We ran G₀W₀@r2SCAN + r2SCAN relaxation energies on the Ti interstitial in hafnium oxide (space group P4₂/nmc) (remark: a lower state may be missing; less sure for a partly filled d or f shell; a charge may not be stable; the host's gap may be too narrow; not converged with the cell's size; not checked against measurements) and found that its (4+/3+) charge transition level above the VBM is 3.57 eV.
We ran r2SCAN with HSE06 band edges on interstitial Fe in 4H-SiC (space group P63mc) (remark: a lower state may be missing; less sure for a partly filled d or f shell; the host's gap may be too narrow) and found that its (-/2-) charge transition level above the VBM is 2.75 eV and its (-/2-) charge transition level below the CBM is 0.39 eV.